DFT results

With DFT-r2SCAN, we obtain for hexagonal-diamond Ge in P63/mmc (+2.4% biaxial strain in the (0001) plane) a strain component in the direction normal to (0001) of -0.696 %. Calculations on BaHfP2O8 in P-3m1 (+0.75% biaxial strain in the (0001) plane) with DFT-r2SCAN yield a strain component in the direction normal to (0001) of -0.533 %. Calculations on C1 Cd1 N2 in R-3m (under biaxial strain of +1% in the (0001) plane) with DFT-r2SCAN yield a strain component in the direction normal to (0001) of -0.598 %. Calculations on S4 Te2 Zr3 in P-3m1 (under biaxial strain of -0.5% in the (0001) plane) with r2SCAN+rVV10 yield a strain component in the direction normal to (0001) of 0.247 %. With DFT-r2SCAN, we obtain for lonsdaleite-type Sn (under biaxial strain of -1.5% in the (0001) plane) a strain component in the direction normal to (0001) of 0.657 %. With DFT-r2SCAN, we obtain for Mg2CdZn2Se5 in R3m (+0.5% biaxial strain in the (0001) plane) a strain component in the direction normal to (0001) of -0.360 %. Calculations on Sn2Si7C in R3m (-1.5% biaxial strain in the (0001) plane) with DFT-r2SCAN yield a strain component in the direction normal to (0001) of 0.704 %. Calculations on ilmenite-type ZnGeO3 in R-3 (under biaxial strain of -1.2% in the (0001) plane) with DFT-r2SCAN yield a strain component in the direction normal to (0001) of 0.900 %. With DFT-r2SCAN, we obtain for Cd4 Hg2 S1 Te5 in P3m1 (under biaxial strain of -1% in the (0001) plane) a strain component in the direction normal to (0001) of 0.835 %. With DFT-r2SCAN, we obtain for Al5 As2 P3 in R3m (under biaxial strain of +1.2% in the (0001) plane) a strain component in the direction normal to (0001) of -0.581 %. Calculations on Ga1 In1 S2 in R3m (under biaxial strain of -3% in the (0001) plane) with r2SCAN+D3(BJ) yield a strain component in the direction normal to (0001) of 1.796 %. Calculations on N2 Se1 Zr2 in P6_3/mmc (under biaxial strain of +0.5% in the (0001) plane) with DFT-HSE06 yield a strain component in the direction normal to (0001) of -0.354 %. Calculations on Mo2 O8 W1 in P-3m1 (under biaxial strain of +1.5% in the (0001) plane) with r2SCAN+rVV10 yield a strain component in the direction normal to (0001) of -3.590 %. With DFT-HSE06, we obtain for Br1 F2 Rb1 in P6_3/mmc (under biaxial strain of -2% in the (0001) plane) a strain component in the direction normal to (0001) of 1.970 %. Calculations on Br6 Cu2 Mo1 in R-3 (under biaxial strain of -2.4% in the (0001) plane) with r2SCAN+D3(BJ) yield a strain component in the direction normal to (0001) of 1.355 %. With r2SCAN+D3(BJ), we obtain for Pt2 Se6 Sn1 in P-3m1 (under biaxial strain of +1.5% in the (0001) plane) a strain component in the direction normal to (0001) of -2.526 %. With DFT-r2SCAN, we obtain for C1 Si3 in P-6m2 (under biaxial strain of +0.75% in the (0001) plane) a strain component in the direction normal to (0001) of -0.231 %. Calculations on Ga2SeS in R3m (+1% biaxial strain in the (0001) plane) with r2SCAN+D3(BJ) yield a strain component in the direction normal to (0001) of -0.586 %. Calculations on ScAlN2 in R3m (+2% biaxial strain in the (0001) plane) with DFT-r2SCAN yield a strain component in the direction normal to (0001) of -1.129 %. Calculations on C1 Mg1 N2 in R-3m (under biaxial strain of -1% in the (0001) plane) with DFT-r2SCAN yield a strain component in the direction normal to (0001) of 0.294 %. With DFT-HSE06, we obtain for CdAlSbSe in R3m (-3% biaxial strain in the (0001) plane) a strain component in the direction normal to (0001) of 1.929 %. With DFT-r2SCAN, we obtain for Al1 In2 N3 in P-3m1 (under biaxial strain of -2.4% in the (0001) plane) a strain component in the direction normal to (0001) of 1.043 %. With DFT-r2SCAN, we obtain for C7 Mo2 Si2 Ti3 in R3m (under biaxial strain of -1.5% in the (0001) plane) a strain component in the direction normal to (0001) of 1.226 %. Calculations on ScGeSbTe4 in R3m (-1.5% biaxial strain in the (0001) plane) with r2SCAN+rVV10 yield a strain component in the direction normal to (0001) of 1.598 %.